Crystal, Symmetry, Theory, Result
Al3Zn, Pm-3m, r2SCAN, "root-mean-square band velocity at E_F 15.95 10⁵ m/s; ω_p (E ∥ a) 12.17 eV; ħω_p,b 12.17 eV; ω_p (E ∥ c) 12.17 eV"
Sc2Mo, C2/m, r2SCAN, "root-mean-square band velocity at E_F 2.43 10⁵ m/s; ω_p (E ∥ a) 2.39 eV; ħω_p,b 2.56 eV; ω_p (E ∥ c) 2.23 eV"
GeN3Y4, P63/mmc, r2SCAN, "root-mean-square band velocity at E_F 6.87 10⁵ m/s; ω_p (E ∥ a) 3.79 eV; ħω_p,b 3.79 eV; ω_p (E ∥ c) 1.30 eV"
Zr2B, R-3m, r2SCAN, "root-mean-square band velocity at E_F 4.09 10⁵ m/s; ω_p (E ∥ a) 4.15 eV; ħω_p,b 4.15 eV; ω_p (E ∥ c) 2.46 eV"
Ti2Sn3, Cmce, r2SCAN, "root-mean-square band velocity at E_F 3.10 10⁵ m/s; ω_p (E ∥ a) 2.14 eV; ħω_p,b 1.70 eV; ω_p (E ∥ c) 2.67 eV"
C2N3Ti8, C2/m, r2SCAN, "root-mean-square band velocity at E_F 2.72 10⁵ m/s; ω_p (E ∥ a) 3.32 eV; ħω_p,b 2.86 eV; ω_p (E ∥ c) 2.47 eV"
Au2CaSi, Cmcm, r2SCAN, "root-mean-square band velocity at E_F 7.38 10⁵ m/s; ω_p (E ∥ a) 4.86 eV; ħω_p,b 5.50 eV; ω_p (E ∥ c) 5.12 eV"
Ba3BiO9Pb2, P-1, r2SCAN, root-mean-square band velocity at E_F 8.69 10⁵ m/s
Nb4O9Sr2Zr, P4/mmm, r2SCAN, "root-mean-square band velocity at E_F 3.74 10⁵ m/s; ω_p (E ∥ a) 2.59 eV; ħω_p,b 2.59 eV; ω_p (E ∥ c) 0.83 eV"
La3Bi2Se, P-3m1, r2SCAN, "root-mean-square band velocity at E_F 5.31 10⁵ m/s; ω_p (E ∥ a) 3.07 eV; ħω_p,b 3.07 eV; ω_p (E ∥ c) 2.10 eV"
Ti2Ge, P63/mmc, r2SCAN, "root-mean-square band velocity at E_F 2.13 10⁵ m/s; ω_p (E ∥ a) 0.58 eV; ħω_p,b 0.58 eV; ω_p (E ∥ c) 0.77 eV"
AgGaIr2, P4/mmm, r2SCAN, "root-mean-square band velocity at E_F 6.28 10⁵ m/s; ω_p (E ∥ a) 7.20 eV; ħω_p,b 7.20 eV; ω_p (E ∥ c) 5.03 eV"
Au2Y5, C2/c, r2SCAN, "root-mean-square band velocity at E_F 1.74 10⁵ m/s; ω_p (E ∥ a) 1.36 eV; ħω_p,b 1.08 eV; ω_p (E ∥ c) 1.83 eV"
Hf3Rh, I-42m, r2SCAN, "root-mean-square band velocity at E_F 1.44 10⁵ m/s; ω_p (E ∥ a) 1.52 eV; ħω_p,b 1.52 eV; ω_p (E ∥ c) 2.21 eV"
Y3ZrN4, Cmmm, r2SCAN, "root-mean-square band velocity at E_F 9.20 10⁵ m/s; ω_p (E ∥ a) 4.90 eV; ħω_p,b 4.67 eV; ω_p (E ∥ c) 5.02 eV"
Sc2RuIn, P4/mmm, r2SCAN, "root-mean-square band velocity at E_F 6.70 10⁵ m/s; ω_p (E ∥ a) 3.71 eV; ħω_p,b 3.71 eV; ω_p (E ∥ c) 5.35 eV"
Hf2TiN, Immm, r2SCAN, "root-mean-square band velocity at E_F 4.26 10⁵ m/s; ω_p (E ∥ a) 4.66 eV; ħω_p,b 2.85 eV; ω_p (E ∥ c) 3.09 eV"
AsPd5Zn, P4/mmm, r2SCAN, "root-mean-square band velocity at E_F 6.93 10⁵ m/s; ω_p (E ∥ a) 4.56 eV; ħω_p,b 4.56 eV; ω_p (E ∥ c) 5.50 eV"
Y2InSn3, Cmmm, r2SCAN, "root-mean-square band velocity at E_F 7.77 10⁵ m/s; ω_p (E ∥ a) 4.65 eV; ħω_p,b 5.64 eV; ω_p (E ∥ c) 4.91 eV"
HfN2Zr, R-3m, r2SCAN, "root-mean-square band velocity at E_F 9.38 10⁵ m/s; ω_p (E ∥ a) 8.13 eV; ħω_p,b 8.13 eV; ω_p (E ∥ c) 7.07 eV"
AlY, Cmcm, r2SCAN, "root-mean-square band velocity at E_F 4.00 10⁵ m/s; ω_p (E ∥ a) 3.26 eV; ħω_p,b 2.71 eV; ω_p (E ∥ c) 3.65 eV"
MoTc2Ti, Fm-3m, r2SCAN, "root-mean-square band velocity at E_F 5.83 10⁵ m/s; ω_p (E ∥ a) 4.26 eV; ħω_p,b 4.26 eV; ω_p (E ∥ c) 4.26 eV"
Ca2Cu, Pnma, r2SCAN, root-mean-square band velocity at E_F 4.32 10⁵ m/s
As2NaSn2, R-3m, r2SCAN, "root-mean-square band velocity at E_F 4.72 10⁵ m/s; ω_p (E ∥ a) 2.99 eV; ħω_p,b 2.99 eV; ω_p (E ∥ c) 1.93 eV; average in-plane plasma frequency (r2SCAN) 2.99 eV"